Calculations on Ag2SbTe2Se (Cmc21) with r²SCAN+rVV10 (remark: metallic, and in good metals electrons carry most of the heat) yield a ratio of bulk modulus to shear modulus of 4.50, a v_l of 2.02 km s⁻¹, a transverse sound velocity of 0.83 km s⁻¹, an average sound speed v_avg of 0.94 km s⁻¹, a Debye temperature θ_D of 91 K and a minimum lattice contribution to the thermal conductivity of 0.22 W/(m·K). Calculations on Ba4CrNb3O12 (Im-3m, #229) with r²SCAN+U (remark: metallic, and in good metals electrons carry most of the heat) yield a ratio of bulk modulus to shear modulus of 1.78, a v_l of 6.83 km s⁻¹, a transverse sound velocity of 3.87 km s⁻¹, an average sound speed v_avg of 4.31 km s⁻¹, a Debye temperature θ_D of 539 K and a minimum lattice contribution to the thermal conductivity of 1.4 W/(m·K). With r²SCAN, we obtain for BiScWO6 (P-31c, #163) a ratio of bulk modulus to shear modulus of 2.13, a v_l of 5.59 km s⁻¹, a transverse sound velocity of 3.00 km s⁻¹, an average sound speed v_avg of 3.35 km s⁻¹, a Debye temperature θ_D of 421 K and a minimum lattice contribution to the thermal conductivity of 1.1 W/(m·K). Calculations on CaRh6Sn6 (Immm, #71) with r²SCAN (remark: metallic, and in good metals electrons carry most of the heat) yield a ratio of bulk modulus to shear modulus of 1.83, a v_l of 5.15 km s⁻¹, a transverse sound velocity of 2.90 km s⁻¹, an average sound speed v_avg of 3.22 km s⁻¹, a Debye temperature θ_D of 364 K and a minimum lattice contribution to the thermal conductivity of 0.87 W/(m·K). Calculations on Ag2AlCr2S6 (C2/m, #12) with r²SCAN yield a ratio of bulk modulus to shear modulus of 3.96, a v_l of 4.60 km s⁻¹, a transverse sound velocity of 2.00 km s⁻¹, an average sound speed v_avg of 2.26 km s⁻¹, a Debye temperature θ_D of 247 K and a minimum lattice contribution to the thermal conductivity of 0.64 W/(m·K). With r²SCAN, we obtain for NiAgIn (Cmcm, #63) (remark: metallic, and in good metals electrons carry most of the heat) a ratio of bulk modulus to shear modulus of 3.26, a v_l of 4.06 km s⁻¹, a transverse sound velocity of 1.89 km s⁻¹, an average sound speed v_avg of 2.13 km s⁻¹, a Debye temperature θ_D of 252 K and a minimum lattice contribution to the thermal conductivity of 0.69 W/(m·K). Calculations on BaCu2(AsO4)2 (P2_1/c, #14) with r²SCAN yield a ratio of bulk modulus to shear modulus of 2.53, a v_l of 4.26 km s⁻¹, a transverse sound velocity of 2.17 km s⁻¹, an average sound speed v_avg of 2.43 km s⁻¹, a Debye temperature θ_D of 300 K and a minimum lattice contribution to the thermal conductivity of 0.82 W/(m·K). Calculations on Fe3Co4Ga (P4/mmm, #123) with r²SCAN (remark: metallic, and in good metals electrons carry most of the heat) yield a ratio of bulk modulus to shear modulus of 1.79, a v_l of 6.47 km s⁻¹, a transverse sound velocity of 3.66 km s⁻¹, an average sound speed v_avg of 4.07 km s⁻¹, a Debye temperature θ_D of 537 K and a minimum lattice contribution to the thermal conductivity of 1.5 W/(m·K). With r²SCAN+rVV10, we obtain for ordered GaTe0.25Se0.75 (P6_3mc, #186) a ratio of bulk modulus to shear modulus of 1.59, a v_l of 3.30 km s⁻¹, a transverse sound velocity of 1.93 km s⁻¹, an average sound speed v_avg of 2.14 km s⁻¹, a Debye temperature θ_D of 215 K and a minimum lattice contribution to the thermal conductivity of 0.45 W/(m·K). With r²SCAN+rVV10, we obtain for Ba2SeS6 (P-1, #2) a ratio of bulk modulus to shear modulus of 2.45, a v_l of 3.52 km s⁻¹, a transverse sound velocity of 1.81 km s⁻¹, an average sound speed v_avg of 2.03 km s⁻¹, a Debye temperature θ_D of 200 K and a minimum lattice contribution to the thermal conductivity of 0.44 W/(m·K). With r²SCAN, we obtain for ZrCrGe2 (Pbam, #55) (remark: metallic, and in good metals electrons carry most of the heat) a ratio of bulk modulus to shear modulus of 1.28, a v_l of 5.61 km s⁻¹, a transverse sound velocity of 3.47 km s⁻¹, an average sound speed v_avg of 3.83 km s⁻¹, a Debye temperature θ_D of 447 K and a minimum lattice contribution to the thermal conductivity of 1.1 W/(m·K). Calculations on VW3Mo4 (Pmmm, #47) with r²SCAN (remark: metallic, and in good metals electrons carry most of the heat) yield a ratio of bulk modulus to shear modulus of 2.13, a v_l of 5.87 km s⁻¹, a transverse sound velocity of 3.16 km s⁻¹, an average sound speed v_avg of 3.52 km s⁻¹, a Debye temperature θ_D of 421 K and a minimum lattice contribution to the thermal conductivity of 1.1 W/(m·K).